Calculated properties

skutterudite Co2Ge3S3, (10-11) face, outermost layer Ge2S2, subsurface GeS2, from the bulk band edges / DFT (r2SCAN) / ionization potential 4.99 eV
galena (PbS) (Fm-3m), S migration by the vacancy mechanism, charge: -2, path: the easiest / r2SCAN+rVV10 on a learned potential's paths / migration barrier 1.56 eV